First-principles data

Within vdW-DF-cx, fcc Cu (biaxially strained by -1.6% in the (001) plane) is found to have a resistivity times mean free path, ρλ (in the basal plane) of 6.539 10⁻¹⁶ Ω m², a resistivity times mean free path, ρλ (along c) of 6.405 10⁻¹⁶ Ω m², an energy relative to the unstrained cell of 2.141 meV/atom and a mean in-plane stress, positive in tension of -2.370 GPa.
Within PBE+D3, hcp Mg [P63/mmc] (+1.5% biaxial strain in the (0001) plane) is found to have a resistivity times mean free path, ρλ (in the basal plane) of 9.714 10⁻¹⁶ Ω m², a resistivity times mean free path, ρλ (along c) of 9.241 10⁻¹⁶ Ω m² and a mean in-plane stress, positive in tension of 1.200 GPa.
Within BLYP, IrCu [P6̄m2] is found to have a resistivity times mean free path, ρλ (in the basal plane) of 5.642 10⁻¹⁶ Ω m² and a resistivity times mean free path, ρλ (along c) of 8.813 10⁻¹⁶ Ω m².
B2 RuAl (biaxially strained by +1.6% in the (001) plane) was studied in DFT-PBEsol, where its resistivity times mean free path, ρλ (in the basal plane) equals 5.695 10⁻¹⁶ Ω m², its resistivity times mean free path, ρλ (along c) equals 5.376 10⁻¹⁶ Ω m² and its mean in-plane stress, positive in tension equals 5.087 GPa.